Task: estimate the DFT-r2SCAN result for LiAlTa₂Nb₂O₁₂ (C2/m, no. 12).
Answer: rigidity modulus 90 GPa and E 229 GPa

Task: estimate the r²SCAN+rVV10 result for HgSn₁₃Se₂₆ (P1̄, no. 2).
Answer: rigidity modulus 19 GPa and E 47 GPa